DFT results

r²SCAN+U run on monoclinic iron oxyfluoride (FeOF) (P2_1/c, no. 14) finished: elastic constant (C46) = 19.7 GPa
r²SCAN+rVV10 run on triclinic C24H18CuN8O2 (P-1, no. 2) finished: elastic constant (C44) = 16.9 GPa, elastic constant (C55) = 6.5 GPa, elastic constant (C66) = 7.1 GPa, elastic constant (C14) = 0.2 GPa, elastic constant (C15) = -0.3 GPa, elastic constant (C16) = -0.3 GPa
r2SCAN run on orthorhombic HfAsTe (Immm, no. 71) finished: elastic constant (C44) = 65.6 GPa, elastic constant (C55) = 91.7 GPa, elastic constant (C66) = 52.8 GPa
r2SCAN run on triclinic Sr5Ru2N7 (P-1, no. 2) finished: elastic constant (C24) = 3.8 GPa, elastic constant (C25) = -8.3 GPa, elastic constant (C26) = -8.3 GPa, elastic constant (C34) = -6.5 GPa, elastic constant (C35) = -7.5 GPa, elastic constant (C36) = -4.6 GPa
r2SCAN run on orthorhombic V12PtSi3 (Pmmm, no. 47) finished: elastic constant (C44) = 98.3 GPa, elastic constant (C55) = 107 GPa, elastic constant (C66) = 97.4 GPa
r²SCAN+U run on orthorhombic Cs2LiMnO4 (Cmc2_1, no. 36) finished: elastic constant (C44) = 6.5 GPa, elastic constant (C55) = 8.0 GPa, elastic constant (C66) = 11.4 GPa
r2SCAN run on orthorhombic Zr3Ir5 (Cmmm, no. 65) finished: elastic constant (C11) = 349 GPa, elastic constant (C12) = 187 GPa, elastic constant (C13) = 208 GPa, elastic constant (C22) = 339 GPa, elastic constant (C23) = 163 GPa, elastic constant (C33) = 330 GPa
r²SCAN+U run on MgTi2Si4O12 (P1) finished: elastic constant (C45) = -13.2 GPa, elastic constant (C46) = -10.8 GPa, elastic constant (C56) = -7.1 GPa